DFT results

Compound & Space group & Method & Remark & Result \\
\hline
Ca (100) [Fm3̄m]/Ba₃Nb₂O₈ (011̄2) [R3̄m] stack, fit 2 & - & r2SCAN+rVV10 & - & shortest interatomic distance across the interface 2.22 Å; interface dipole Δ 1.74 eV \\
PtTe₂ (0001) [P3̄m1]/GeTe (111) [Fm3̄m] stack & - & r2SCAN+rVV10 & - & shortest interatomic distance across the interface 3.05 Å; interface dipole Δ 0.0906 eV \\
NbB (010) [Cmcm]/Cu (100) [Fm3̄m] stack, fit 2 & - & r2SCAN+rVV10 & - & ideal work of separation (W_sep) 3.64 J/m^2; shortest interatomic distance across the interface 2.48 Å; contact potential difference Φ(NbB) − Φ(Cu) -0.487 eV \\
film of BeTe (110) [F4̄3m] on Bi₁₂SiO₂₀ (110) [I23] & - & r2SCAN+rVV10 with HSE06 band edges & - & valence band offset E_v(BeTe) − E_v(Bi₁₂SiO₂₀) 1.80 eV; conduction band offset E_c(BeTe) − E_c(Bi₁₂SiO₂₀) 0.818 eV \\
Sn (110) [I4₁/amd]/CdSe (101̄0) [P6₃mc] stack & - & r2SCAN+rVV10 & - & shortest interatomic distance across the interface 2.74 Å; interface dipole Δ -0.327 eV \\
C2/c CaAl4O7(100) on F-43m GaAs(100) & - & r2SCAN+rVV10 with HSE06 band edges & - & valence band offset E_v(CaAl₄O₇) − E_v(GaAs) -3.19 eV; conduction band offset E_c(CaAl₄O₇) − E_c(GaAs) 1.39 eV \\
Hf₂N₃Ti & P3̄m1, No. 164 & r2SCAN meta-GGA & the crystal is unstable & energy released on reaction with solid magnesium 0.96 eV per Mg atom \\
LiPd (101̄1) [P6̄m2]/MgAl₂O₄ (111) [Fd3̄m] stack, fit 3 & - & r2SCAN+rVV10 & - & shortest interatomic distance across the interface 1.83 Å; interface dipole Δ 2.01 eV \\
Rh (100) [Fm3̄m]/CsPbBr₃ (010) [Pnma] interface & - & r2SCAN+rVV10 with HSE06 band edges & this method failed a lab check: a barrier's change between two metals on one substrate & Schottky barrier Φ_p 0.836 eV \\
HgMgTe (Hg fraction 0.25)/HgMgTe (Hg fraction 0.125) interface (substrate: Hg₀.₂₅Mg₀.₇₅Te(001)) & - & HSE06 + SOC & - & conduction band offset E_c(Hg₀.₁₂₅Mg₀.₈₇₅Te) − E_c(Hg₀.₂₅Mg₀.₇₅Te) 0.518 eV; valence band offset E_v(Hg₀.₂₅Mg₀.₇₅Te) − E_v(Hg₀.₁₂₅Mg₀.₈₇₅Te) 0.141 eV; computed energy gap of Hg₀.₂₅Mg₀.₇₅Te 1.84 eV; computed energy gap of Hg₀.₁₂₅Mg₀.₈₇₅Te 2.50 eV \\
AlCHf₃ (011) & Cmcm, No. 63 & r2SCAN meta-GGA & - & WF 3.73 eV \\
Co₄Rh₄Si & I4/mmm, No. 139 & r2SCAN meta-GGA & - & magnetization M 1.21 μB per atom \\
PtSTe on HfS3 & - & HSE06 with r2SCAN's spin-orbit shift & - & computed energy gap of HfS₃ 1.94 eV; computed energy gap of PtSTe 1.23 eV \\
TiSi₂ (010) [Fddd]/BeO (112̄0) [P6₃mc] interface & - & r2SCAN+rVV10 with HSE06 band edges & this method failed a lab check: a barrier's change between two metals on one substrate & Schottky barrier Φ_n 4.68 eV; Schottky barrier Φ_p 4.91 eV \\
Al (111) [Fm3̄m]/MgAl₂O₄ (111) [Fd3̄m] interface, fit 3 & - & r2SCAN+rVV10 with HSE06 band edges & this method failed a lab check: a barrier's change between two metals on one substrate & Schottky barrier Φ_n 2.46 eV; Schottky barrier Φ_p 4.81 eV \\
Cu (111)/1L PbI₂ & - & r2SCAN+rVV10 & - & work of adhesion W_adh for rigid separation 0.417 J/m^2; equilibrium interlayer distance d_eq 2.84 Å; WF of the contact 4.94 eV; vacuum level (VL) shift due to the added sheet -0.956 eV \\
In (101) [I4/mmm]/AcH₂ (110) [Fm3̄m] stack & - & r2SCAN+rVV10 & - & ideal work of separation (W_sep) 1.26 J/m^2; shortest interatomic distance across the interface 2.99 Å; contact potential difference Φ(In) − Φ(AcH₂) 2.09 eV \\
Ta solute in Ag at 400 K & - & r2SCAN meta-GGA & - & ΔG_seg at grain boundaries -0.139 eV; E_seg at the most stable site -0.176 eV; excess volume per solute atom 0.152 Å3 \\
NbIr (110) [P4/mmm]/Bi₂S₃ (100) [Pnma] stack & - & r2SCAN+rVV10 & - & shortest interatomic distance across the interface 2.32 Å; interface dipole Δ 0.0280 eV \\
P63/mmc Nd(0001) on P63/mmc La(0001) & - & r2SCAN+rVV10 & - & ideal work of separation (W_sep) 1.77 J/m^2; shortest interatomic distance across the interface 3.73 Å; contact potential difference Φ(Nd) − Φ(La) -0.0346 eV \\
Fm-3m Ag(110) on R-3m CuInO2(01-12) & - & r2SCAN+rVV10 & this method failed a lab check: work of separation & ideal work of separation (W_sep) 1.19 J/m^2 \\
film of AgGaTe₂ (101) [I4̄2d] on ZrGeO₄ (112) [I4₁/a] & - & r2SCAN+rVV10 with HSE06 band edges & - & valence band offset E_v(AgGaTe₂) − E_v(ZrGeO₄) 3.23 eV; conduction band offset E_c(AgGaTe₂) − E_c(ZrGeO₄) -1.54 eV \\
film of GaSb (110) [F4̄3m] on AgAlTe₂ (110) [I4̄2d] & - & r2SCAN+rVV10 with HSE06 band edges & - & valence band offset E_v(GaSb) − E_v(AgAlTe₂) 0.866 eV; conduction band offset E_c(GaSb) − E_c(AgAlTe₂) -0.482 eV \\
TaSe₃ (001) [P2₁/m]/CaSnO₃ (0001) [R3̄] stack & - & r2SCAN+rVV10 & - & shortest interatomic distance across the interface 2.92 Å; interface dipole Δ 1.20 eV \\